r2SCAN predicts that C_Ce in cubic cerium dioxide has a nearest-neighbour distance dNN of C (neighbour: O), charge +4 of 1.28 angstrom, a Δr(C) from the lattice site, q = +4 of 1.34 angstrom, a nearest-neighbour distance dNN of C (neighbour: O), charge 0 of 1.28 angstrom and a Δr(C) from the lattice site, q = 0 of 1.36 angstrom.
HSE06 gives C_i in rutile titania (remark: this charge state isn't settled) a nearest-neighbour distance dNN of C (neighbour: O), charge +4 of 1.28 angstrom and a nearest-neighbour distance dNN of C (neighbour: O), charge +3 of 1.28 angstrom.
HSE06 predicts that C_Hf in monoclinic hafnia (remark: this charge state isn't settled) has a nearest-neighbour distance dNN of C (neighbour: O), charge +3 of 1.27 angstrom, a Δr(C) from the lattice site, q = +3 of 1.35 angstrom, a nearest-neighbour distance dNN of C (neighbour: O), charge +2 of 1.27 angstrom, a Δr(C) from the lattice site, q = +2 of 1.32 angstrom, a nearest-neighbour distance dNN of C (neighbour: O), charge +1 of 1.27 angstrom and a Δr(C) from the lattice site, q = +1 of 1.30 angstrom.
DD-RSH-CAM gives C_Ge in alpha-quartz germania [P3121] (remark: this charge state isn't settled) a nearest-neighbour distance dNN of C (neighbour: O), charge +1 of 1.26 angstrom, a Δr(C) from the lattice site, q = +1 of 0.71 angstrom, a nearest-neighbour distance dNN of C (neighbour: O), charge 0 of 1.36 angstrom, a Δr(C) from the lattice site, q = 0 of 0.12 angstrom, a nearest-neighbour distance dNN of C (neighbour: O), charge -2 of 1.19 angstrom and a Δr(C) from the lattice site, q = -2 of 1.12 angstrom.
HSE06 predicts that C on O's site in ferroelectric LiTaO3 [R3c] has a nearest-neighbour distance dNN of C (neighbour: O), charge +4 of 1.29 angstrom, a Δr(C) from the lattice site, q = +4 of 1.63 angstrom, a nearest-neighbour distance dNN of C (neighbour: Ta), charge -2 of 1.89 angstrom and a Δr(C) from the lattice site, q = -2 of 0.13 angstrom.
r2SCAN predicts that C_Y in trigonal yttrium oxyfluoride has a nearest-neighbour distance dNN of C (neighbour: O), charge +1 of 1.28 angstrom, a Δr(C) from the lattice site, q = +1 of 1.25 angstrom, a nearest-neighbour distance dNN of C (neighbour: O), charge -1 of 1.33 angstrom, a Δr(C) from the lattice site, q = -1 of 1.52 angstrom, a nearest-neighbour distance dNN of C (neighbour: O), charge -2 of 1.42 angstrom and a Δr(C) from the lattice site, q = -2 of 1.64 angstrom.
HSE06 gives C_i in cubic yttria a nearest-neighbour distance dNN of C (neighbour: O), charge +4 of 1.28 angstrom, a nearest-neighbour distance dNN of C (neighbour: O), charge +2 of 1.31 angstrom, a nearest-neighbour distance dNN of C (neighbour: O), charge +1 of 1.42 angstrom, a nearest-neighbour distance dNN of C (neighbour: O), charge 0 of 1.30 angstrom, a nearest-neighbour distance dNN of C (neighbour: O), charge -1 of 1.37 angstrom and a nearest-neighbour distance dNN of C (neighbour: O), charge -2 of 1.49 angstrom.
HSE06 gives C_i in rhombohedral BTO [R3m] a nearest-neighbour distance dNN of C (neighbour: O), charge +4 of 1.27 angstrom, a nearest-neighbour distance dNN of C (neighbour: O), charge +2 of 1.27 angstrom, a nearest-neighbour distance dNN of C (neighbour: O), charge -1 of 1.30 angstrom and a nearest-neighbour distance dNN of C (neighbour: O), charge -2 of 1.34 angstrom.
HSE06 gives C on Al's site in rhombohedral LaAlO3 [R-3c] a nearest-neighbour distance dNN of C (neighbour: O), charge +1 of 1.28 angstrom, a Δr(C) from the lattice site, q = +1 of 0.95 angstrom, a nearest-neighbour distance dNN of C (neighbour: O), charge 0 of 1.37 angstrom, a Δr(C) from the lattice site, q = 0 of 0.77 angstrom, a nearest-neighbour distance dNN of C (neighbour: O), charge -1 of 1.30 angstrom and a Δr(C) from the lattice site, q = -1 of 1.55 angstrom.
HSE06 gives C on Si's site in HfSiO4 [I41/amd] (remark: this charge state isn't settled) a nearest-neighbour distance dNN of C (neighbour: O), charge +2 of 1.25 angstrom, a Δr(C) from the lattice site, q = +2 of 0.52 angstrom, a nearest-neighbour distance dNN of C (neighbour: O), charge +1 of 1.28 angstrom, a Δr(C) from the lattice site, q = +1 of 0.58 angstrom, a nearest-neighbour distance dNN of C (neighbour: O), charge 0 of 1.41 angstrom and a Δr(C) from the lattice site, q = 0 of 0.00 angstrom.
r2SCAN gives C_i in WO3 (tungsten(VI) oxide) [P21/c] a nearest-neighbour distance dNN of C (neighbour: O), charge +4 of 1.28 angstrom.
r2SCAN predicts that C_i in polar orthorhombic zirconium dioxide has a nearest-neighbour distance dNN of C (neighbour: O), charge +4 of 1.29 angstrom, a nearest-neighbour distance dNN of C (neighbour: O), charge +2 of 1.30 angstrom, a nearest-neighbour distance dNN of C (neighbour: O), charge 0 of 1.30 angstrom, a nearest-neighbour distance dNN of C (neighbour: O), charge -1 of 1.37 angstrom and a nearest-neighbour distance dNN of C (neighbour: O), charge -2 of 1.40 angstrom.